Calculated properties

Compound & Symmetry & Theory & Calculated density [g cm⁻³] & Decomposition energy (negative if stable) [meV per atom] & Cohesive energy [eV/atom] \\
\hline
InScCs$_{2}$F$_{6}$ & Fm-3m & r2SCAN+rVV10 & 4.54 & 54 & 4.69 \\